DFT results

* Bi(0001)/ZnO(10−10) (wurtzite type) interface: r2SCAN+rVV10 (remark: this method failed a lab check: a work of adhesion's change between two substrates) work of separation 0.57 J/m², work of adhesion (at most twice the metal's surface energy) 0.57 J/m²
* Pmn21 Cu2CdSiS4(010) on Cmce FeSi2(110): r2SCAN+rVV10 with HSE06 band edges valence offset (film less substrate) -1.14 eV, conduction offset (film less substrate) -0.41 eV